DFT results

The (110) face of monoclinic Ni₂Ge₃O₈ [C2/m, #12] (thickness t = 14.6 Å) was studied in DFT-r2SCAN, where its electron affinity χ equals 4.84 eV.

The (100) face of orthorhombic CdZnSSe [Pmn2₁, #31] (thickness t = 6.1 Å) was studied in HISS, where its electron affinity χ equals 3.43 eV.

Within DFT-PBEsol, the (100) face of tetragonal ScGeTaO₆ [P4₂nm, #102] (thickness t = 4.6 Å) is found to have an electron affinity χ of 4.21 eV.

The (001) face of orthorhombic KInS [Cmcm, #63] (thickness t = 15.0 Å) was studied in TM, where its electron affinity χ equals 2.85 eV.